1. AlH3(N(CH3)3) adsorbed on Ru(0001) precovered with 2.5 acac per nm², 1.59 nm² cell, acac: acetylacetonate: r²SCAN+rVV10//rev-vdW-DF2 (remark: the same calculation in rev-vdW-DF2 missed its lab check on clean surfaces; it may split as it lands; the clean surface's cell may differ in width) coverage-induced change in adsorption energy from the clean surface (positive if weaker) 1.08 eV
2. Mo(PhEt)2 adsorbed on Mo(110) precovered with 9.1 CO per nm², 1.75 nm² cell, PhEt: ethylbenzene: optB88-vdW//rev-vdW-DF2 (remark: the same calculation in rev-vdW-DF2 missed its lab check on clean surfaces; includes a transfer of charge that depends on the cell, and is probably overstated; it binds differently on the clean surface) coverage-induced change in adsorption energy from the clean surface (positive if weaker) -0.25 eV
3. Zn(C₂H₅)₂ adsorbed on the Ir(111) surface precovered with 4.8 × 10^14 C₂H₅/cm², 1.03 nm² cell: RPBE//rev-vdW-DF2 (remark: the same calculation in rev-vdW-DF2 missed its lab check on clean surfaces; it may split as it lands; an adsorbed state may be short-lived) coverage-induced change in adsorption energy from the clean surface (positive if weaker) 1.29 eV
4. H₂* on Rh(211) at an EtCp precoverage of 2.2 nm⁻², 1.78 nm² cell: rev-vdW-DF2 (remark: this method missed its lab check on clean surfaces; it may split as it lands; the search may have missed a lower arrangement of the layer; the clean surface's cell may differ in width; it binds differently on the clean surface) coverage-induced change in adsorption energy from the clean surface (positive if weaker) 0.47 eV